Computed values

r2SCAN predicts that Li4Sc7Zr10N19 [P3m1] has a G of 151 GPa and an E of 362 GPa.
r2SCAN predicts that Ru4Pt3 [I4/mmm] has a G of 159 GPa and an E of 405 GPa.
r2SCAN gives Hf3SiB4 [#187] a G of 174 GPa and an E of 409 GPa.
r2SCAN predicts that Y2Be2SiO7 [#4] has a G of 93 GPa and an E of 235 GPa.
r2SCAN gives TaVMo4 [Cmmm] a G of 111 GPa and an E of 289 GPa.
r2SCAN predicts that Sr4ON2 [#10] has a G of 26 GPa and an E of 67 GPa.
r2SCAN gives LiTcO4 [Cmcm] a G of 22 GPa and an E of 52 GPa.
PBEsol predicts that TiVAl2 [#139] has a G of 64 GPa and an E of 167 GPa.
r2SCAN+rVV10 predicts that CsTaW8Se6S12 [P63/mmc] has a G of 20 GPa and an E of 49 GPa.
r2SCAN+rVV10 predicts that Sn2ClF5 [#1] has a G of 16 GPa and an E of 39 GPa.
r2SCAN+rVV10 predicts that CsLa2Te3 [#194] has a G of 18 GPa and an E of 46 GPa.
r2SCAN gives Ba3IrO6 [#167] a G of 33 GPa and an E of 88 GPa.